Computed values

clean Ru(0001), reaction RuO4 → RuO3* + O* at a full inhibitor layer of 1-octanethiol (bound by OctSH → C8H17S* + ½ H2; 5.7 per nm²), surface cell area 1.57 nm² / rev-vdW-DF2//r2SCAN+rVV10 (remark: not checked against measurements; other bonds change too; the inhibitors move aside, over an unknown barrier) / final-state energy with products adsorbed, relative to reactants at infinite separation: -2.71 eV